{"compound": "HfZr3N4", "space_group": "Cmmm, orthorhombic", "system": "[100]–[001] shear strain: +3.38%", "method": "PET-OMat-S (machine-learned potential)", "energy relative to the unstrained cell [meV/atom]": 8.148, "shear stress [GPa]": 6.454}